Formula	Case	Method	Remark	QTAIM charge of O in the presence of the core hole, including the hole's charge [e]	Bader electrons gained by the adsorbate upon core-hole creation (overestimates the charge transfer)
uncovered (100) face of Si0.5Ge0.5, reconstructed into asymmetric dimers with primitive (2×2) periodicity	O atom (bonded to 2 O) of intact adsorbed O3, coverage 0.82 per nm²	r²SCAN on r²SCAN+rVV10 geometries	one random arrangement of the alloy; at best metastable, as a reacted form is lower; less sure, as electrons probably drifted into a level that the hole pulls down	-0.03	0.65